Simulation summary

formula; functional; remark; Schottky barrier height for electrons [eV]; Schottky barrier height for holes [eV]
tetragonal zirconia(001) contacted by hexagonal ruthenium(10-11), coincidence cell 2; r2SCAN+rVV10 with HSE06 band edges; this method failed a lab check: a barrier's change between two metals on one substrate; 1.45; 4.24
cubic potassium oxide (110) contacted by rock-salt lanthanum bismuthide (100); r2SCAN+rVV10 with HSE06 band edges; this method failed a lab check: a barrier's change between two metals on one substrate; 1.06; 2.15
hexagonal aluminum nitride (0001)A contacted by hexagonal Ta2AlC(0001); r2SCAN+rVV10 with HSE06 band edges; this method failed a lab check: a barrier's change between two metals on one substrate; 2.46; 3.18
Im-3m Fe(110) on P3121 GeO2(10-11); r2SCAN+rVV10 with HSE06 band edges; this method failed a lab check: a barrier's change between two metals on one substrate; 0.911; 4.52
tetragonal zinc fluoride (100) contacted by fcc silver(111), coincidence cell 2; r2SCAN+rVV10 with HSE06 band edges; this method failed a lab check: a barrier's change between two metals on one substrate; 0.802; 5.35
1L-HfS2 in contact with silver(110); r2SCAN+rVV10 with HSE06 band edges; this method failed a lab check: a barrier's change between two contacts, against spectra; 0.244; 1.81
orthorhombic silicon diselenide (010) contacted by C15 YPt2(100); r2SCAN+rVV10 with HSE06 band edges; this method failed a lab check: a barrier's change between two metals on one substrate; 0.830; 1.83
hexagonal aluminum nitride (0001)A contacted by tetragonal tin(110), coincidence cell 2; r2SCAN+rVV10 with HSE06 band edges; this method failed a lab check: a barrier's change between two metals on one substrate; 2.39; 3.25